Calculated properties

With DFT-HSE06, we obtain for Mg2SnGeAs3P [P1] (remark: doubtful: it includes the strain energy of another functional's geometry) an energy of mixing ΔE_mix (reference states: Mg2SnGeP4 and Mg2SnGeAs4, both in space group I-4) of 2.100 meV per atom.